First-principles data

Q: What does HSE06 on r2SCAN geometries give for an O atom (bonded to 1 In, 1 Ga and 2 Zn; 3.69 Å from the defect) at an O vacancy holding two H (charge 0; as two H on metals; the missing O was bonded to 2 In and 2 Ga; nearest metals Ga at 1.8 Å, In at 2.1 Å, Ga at 2.4 Å, In at 2.5 Å and In at 3.6 Å) in amorphous InGaZnO4 quenched at 270 K/ps (remark: such values missed their lab check; a learned potential made the glass)?
A: The electric quadrupole coupling constant C_Q of the O-17 nucleus is 2.74 MHz.

Q: What does LAK on r2SCAN geometries give for an O atom (bonded to 1 Ga and 2 Zn; 2.99 Å from the defect) at an O vacancy holding one H (charge +1; as H on metal; the missing O was bonded to 1 Ga and 2 Zn; nearest metals Ga at 1.8 Å, Zn at 2.0 Å, Zn at 2.5 Å, Zn at 3.5 Å and Zn at 3.7 Å) in amorphous indium gallium zinc oxide with an atomic ratio of In:Ga:Zn = 1:1:2 (remark: such values missed their lab check; a learned potential made the glass)?
A: The electric quadrupole coupling constant C_Q of the O-17 nucleus is 4.57 MHz.

Task: estimate the LAK on r2SCAN geometries result for an O atom (bonded to 1 In, 1 Ga and 1 Zn; 3.07 Å from the defect) at an O vacancy holding one H (charge +1; as H on metal; the missing O was bonded to 1 In and 2 Ga; nearest metals Ga at 1.8 Å, In at 2.0 Å, Ga at 2.7 Å, Zn at 3.2 Å and In at 3.3 Å) in amorphous In-Ga-Zn oxide (In:Ga:Zn = 2:1:1) (remark: such values missed their lab check; a learned potential made the glass).
Answer: electric quadrupole coupling constant C_Q of the O-17 nucleus 5.21 MHz

Task: estimate the LAK on r2SCAN geometries result for an O atom (bonded to 2 In and 1 Ga at 1.88 to 2.18 Å) in amorphous indium gallium zinc oxide with an atomic ratio of In:Ga:Zn = 2:2:1 (melt-quench model no. 1, without defects) (remark: such values missed their lab check; a learned potential made the glass).
Answer: electric quadrupole coupling constant C_Q of the O-17 nucleus 4.61 MHz